According to ωB97M-V//ωB97X-D3(BJ), gaseous AlMeEt (name: ethyl(methyl)aluminium) has a ΔE for cation relaxation from the neutral equilibrium structure of -0.86 eV and an anion energy change on optimisation from the neutral molecule's geometry of -0.25 eV.

At the ωB97M-V//ωB97X-D3(BJ) level, gaseous AsEt2 (name: diethylarsenic) shows a ΔE for cation relaxation from the neutral equilibrium structure of -0.35 eV and an anion energy change on optimisation from the neutral molecule's geometry of -0.12 eV.

At the ωB97M-V//ωB97X-D3(BJ) level, gaseous InH2(OH) (name: dihydrido(hydroxo)indium) shows a ΔE for cation relaxation from the neutral equilibrium structure of -0.94 eV.

At the ωB97M-V//ωB97X-D3(BJ) level, gaseous SiPh (name: phenylsilicon) shows a ΔE for cation relaxation from the neutral equilibrium structure of -0.19 eV and an anion energy change on optimisation from the neutral molecule's geometry of -0.04 eV.

At the ωB97M-V//ωB97X-D3(BJ) level, gaseous NCl2Br (name: bromodichloroamine) shows a ΔE for cation relaxation from the neutral equilibrium structure of -0.80 eV and a change in the anion's energy on relaxing from the neutral's geometry (the anion is much stretched) of -1.27 eV.

According to ωB97M-V//ωB97X-D3(BJ), gaseous PF4 (name: phosphorus tetrafluoride) has a ΔE for cation relaxation from the neutral equilibrium structure of -3.12 eV and an anion energy change on optimisation from the neutral molecule's geometry of -1.39 eV.

At the ωB97M-V//ωB97X-D3(BJ) level, gaseous MeN=CH2 (name: N-methylmethanimine) shows a ΔE for cation relaxation from the neutral equilibrium structure of -0.83 eV.

According to ωB97M-V//ωB97X-D3(BJ), gaseous SbCl2(OMe) (name: dichloro(methoxo)antimony) has a ΔE for cation relaxation from the neutral equilibrium structure of -0.66 eV.

According to ωB97M-V//ωB97X-D3(BJ), gaseous Hf(NEt2) (name: (diethylamido)hafnium) has a ΔE for cation relaxation from the neutral equilibrium structure of -0.15 eV.

According to ωB97M-V//ωB97X-D3(BJ), gaseous Mg(NH2)(OiPr) (name: amido(isopropoxo)magnesium) has a ΔE for cation relaxation from the neutral equilibrium structure of -0.26 eV.

According to ωB97M-V//ωB97X-D3(BJ), gaseous IrCp(C2Me2) (name: (2-butyne)(cyclopentadienyl)iridium) has a ΔE for cation relaxation from the neutral equilibrium structure of -0.60 eV.

At the ωB97M-V//ωB97X-D3(BJ) level, gaseous SiH2FCl (name: chlorofluorosilane) shows a ΔE for cation relaxation from the neutral equilibrium structure of -0.29 eV.

According to ωB97M-V//ωB97X-D3(BJ), gaseous InMe(NH2)2 (name: diamido(methyl)indium) (remark: a structure keeps a stray imaginary mode) has a ΔE for cation relaxation from the neutral equilibrium structure of -0.58 eV.

According to ωB97M-V//ωB97X-D3(BJ), gaseous Si(GeH3)(OMe)3 (name: (germyl)trimethoxysilane) has a ΔE for cation relaxation from the neutral equilibrium structure of -1.12 eV.

At the ωB97M-V//ωB97X-D3(BJ) level, gaseous HfCl3(NC4H8) (name: trichloro(pyrrolidino)hafnium) shows a ΔE for cation relaxation from the neutral equilibrium structure of -0.72 eV.

According to ωB97M-V//ωB97X-D3(BJ), gaseous ScCl3(CO) (name: carbonyltrichloroscandium) has a ΔE for cation relaxation from the neutral equilibrium structure of -0.76 eV and an anion energy change on optimisation from the neutral molecule's geometry of -0.76 eV.

According to ωB97M-V//ωB97X-D3(BJ), gaseous BCl2(NEtMe) (name: dichloro(ethylmethylamino)borane) has a ΔE for cation relaxation from the neutral equilibrium structure of -0.40 eV.

At the ωB97M-V//ωB97X-D3(BJ) level, gaseous AsH2(OtBu) (name: (tert-butoxy)arsine) (remark: the ion is at best metastable) shows a ΔE for cation relaxation from the neutral equilibrium structure of -0.95 eV.

At the ωB97M-V//ωB97X-D3(BJ) level, gaseous C2F3I (name: trifluoroiodoethylene) shows a ΔE for cation relaxation from the neutral equilibrium structure of -0.32 eV.

According to ωB97M-V//ωB97X-D3(BJ), gaseous MoCl4(OiPr) (name: tetrachloro(isopropoxo)molybdenum) (remark: the ion is at best metastable) has a ΔE for cation relaxation from the neutral equilibrium structure of -0.31 eV.

According to ωB97M-V//ωB97X-D3(BJ), gaseous RuOF2 (name: difluorooxoruthenium) (remark: a ground state's spin is unsure) has a ΔE for cation relaxation from the neutral equilibrium structure of -0.06 eV.

At the ωB97M-V//ωB97X-D3(BJ) level, gaseous cod (name: 1,5-cyclooctadiene) shows a ΔE for cation relaxation from the neutral equilibrium structure of -0.34 eV.

At the ωB97M-V//ωB97X-D3(BJ) level, gaseous Ga(O)H (name: hydridooxogallium) shows a ΔE for cation relaxation from the neutral equilibrium structure of -0.22 eV.

According to ωB97M-V//ωB97X-D3(BJ), gaseous WHF (name: fluorohydridotungsten) has a ΔE for cation relaxation from the neutral equilibrium structure of -0.23 eV.